DFT results

Formula; Space group; Functional; Result
Ga5 La1 Ni2; Immm; r2SCAN meta-GGA; "number of electrons in occupied 4s states per Ga atom 1.1; mean energy of the filled gallium 4s states measured from the Fermi level -6.75 eV; number of electrons in occupied 4p states per Ga atom 2.1; mean energy of the filled gallium 4p states measured from the Fermi level -3.77 eV"
In1 La1 Pt2; Amm2; r2SCAN meta-GGA; "ε″ (interband, 3 eV) 16; ε″ (interband, 5 eV) 8.2"
Ga4 Ir1 Ni2 Sr1; R-3m; r2SCAN meta-GGA; "number of electrons in occupied 3d states per Ni atom 8.9; mean energy of the filled nickel 3d states measured from the Fermi level -1.91 eV; number of electrons in occupied 5d states per Ir atom 8.1; mean energy of the filled iridium 5d states measured from the Fermi level -3.32 eV; number of electrons in occupied 4s states per Ga atom 1.2; mean energy of the filled gallium 4s states measured from the Fermi level -6.72 eV"
Co2Rh9Ir; P4/mmm; r2SCAN meta-GGA; "shortest Co–Rh bond length 2.63 angstrom; Rh–Rh nearest-neighbor distance 2.64 angstrom; shortest Rh–Ir bond length 2.68 angstrom"
Ge1 In1 La1 Se4; P2_1; r2SCAN+rVV10; "electric field gradient (EFG) V_zz at lanthanum nuclei -7.18 ×10²¹ V/m²; electric field gradient asymmetry η at the lanthanum nucleus 0.50; La quadrupolar coupling constant C_Q (absolute value) 35.7 MHz; highest La NQR frequency 7.46 MHz; electric field gradient (EFG) V_zz at indium nuclei -4.07 ×10²¹ V/m²; electric field gradient asymmetry η at the indium nucleus 0.51"
KSrAsO4·8H2O; I41md; r2SCAN meta-GGA; "shortest H–O bond length 0.98 angstrom; shortest As–O bond length 1.70 angstrom; shortest Sr–O bond length 2.62 angstrom; shortest K–O bond length 2.77 angstrom"
K2PuO3; C2/m; r2SCAN meta-GGA; formation enthalpy -2.6 eV per atom
Ca1 Cu2 La2; P4/mbm; r2SCAN meta-GGA; "ε″ (interband, 3 eV) 6.6; ε″ (interband, 5 eV) 5.4"